We ran GGA-PBE on YAlP2 (space group P3m1) (remark: without LO-TO splitting) and found that its top zone-centre optical mode is 393 cm⁻¹.